Computed values

At the r2SCAN+rVV10 level, monoclinic InAlS2 (space group Cm) shows an energy of formation of -0.99 eV/atom.
According to PET-OMAD-S (machine-learned potential), In3Ga2B2Bi7 (space group R3m) has an energy of formation of 0.40 eV/atom.
At the PBEsol level, hexagonal CdCu6In (space group P-6m2) shows an energy of formation of 0.02 eV/atom.
At the PET-OMat-S (machine-learned potential) level, trigonal La2Zn3NiAl2 (space group P3m1) shows an energy of formation of -0.40 eV/atom.
According to MS-PBEl, Pt4AgTi5 (space group Pmmm) (remark: doubtful: it includes the strain energy of another functional's geometry) has an energy of formation of -0.79 eV/atom.
According to PBEsol, orthorhombic AlSnSeS (space group Ima2) has an energy of formation of -0.66 eV/atom.
At the LDA+SOC level, tetragonal Ta5Ru (space group P4/mmm) (remark: doubtful: it includes the strain energy of another functional's geometry) shows an energy of formation of -0.15 eV/atom.
At the r2SCAN level, Ba3Sr5Si16 (space group Pm) shows an energy of formation of -0.39 eV/atom.
At the MACE-MPA-0 (machine-learned potential) level, Ti3N4 (space group C2/m) shows an energy of formation of -1.45 eV/atom.
According to LDA, LaYP2 (space group P4/mmm) has an energy of formation of -1.59 eV/atom.
At the HSE06 level, MgPt2Ni (space group Cmmm) shows an energy of formation of -0.66 eV/atom.
At the PBEsol level, Ag2ZnSnS3Se (space group P1) shows an energy of formation of -0.38 eV/atom.
At the PBEsol level, monoclinic ScPO4 (space group P21/c) shows an energy of formation of -2.63 eV/atom.
At the SevenNet-l3i5 (machine-learned potential) level, orthorhombic NiCuGe (space group Amm2) shows an energy of formation of -0.09 eV/atom.
At the SCAN level, SrAgO2 (space group Cmmm) (remark: doubtful: it includes the strain energy of another functional's geometry) shows an energy of formation of -1.66 eV/atom.
According to LDA, rhombohedral In3Al4P4Sb3 (space group R3m) has an energy of formation of -0.22 eV/atom.
According to MACE-MPA-0 (machine-learned potential), monoclinic BaIn2Te3Se (space group C2) has an energy of formation of -0.85 eV/atom.
According to AM05, tetragonal BaSO4 (space group I41/amd) (remark: doubtful: it includes the strain energy of another functional's geometry) has an energy of formation of -2.13 eV/atom. In the lab, BaSO4 (barite, Pnma) shows a formation enthalpy of -1465 kJ/mol (298 K).
According to PBEsol, orthorhombic Mg3Ag2Zn (space group Cmmm) has an energy of formation of -0.19 eV/atom.
According to rVV10, HfIn2N2 (space group Pm) has an energy of formation of -0.39 eV/atom.
At the PBEsol level, orthorhombic Be2SnZn2Te5 (space group Imm2) shows an energy of formation of -0.25 eV/atom.
According to PBEsol, triclinic Cu2In2STe2Se (space group P1) has an energy of formation of -0.33 eV/atom.
According to PBEsol, MgAl2O4 spinel has an energy of formation of -3.10 eV/atom. Measurements on it find a formation enthalpy of -2300.3 kJ/mol, or -3.4059 eV/atom (spinel, 298 K, internally consistent dataset, optimised value).
According to r2SCAN, rhombohedral InBiSe2 (space group R3m) has an energy of formation of -0.41 eV/atom.
According to rVV10, trigonal Hf2PtSe6 (space group P-3m1) has an energy of formation of -0.96 eV/atom.
According to revTPSS, Hf4Pd (space group I4/mmm) (remark: doubtful: it includes the strain energy of another functional's geometry) has an energy of formation of -0.26 eV/atom.
According to PBEsol, tetragonal SrMgZnN2 (space group I4mm) has an energy of formation of -0.42 eV/atom.
At the BLYP level, tetragonal Nb2MoZn (space group P4/mmm) shows an energy of formation of -0.05 eV/atom.
According to AM05, monoclinic LaNiAl (space group C2/m) (remark: doubtful: it includes the strain energy of another functional's geometry) has an energy of formation of -0.50 eV/atom.
At the SCAN level, tetragonal ZrRh2Ag (space group P4/mmm) (remark: doubtful: it includes the strain energy of another functional's geometry) shows an energy of formation of -0.55 eV/atom.
According to N12, monoclinic AgSn2Bi3 (space group Cc) (remark: doubtful: it includes the strain energy of another functional's geometry) has an energy of formation of 0.16 eV/atom.
At the PBEsol level, orthorhombic Rb2TlPO4 (space group Imm2) shows an energy of formation of -1.98 eV/atom.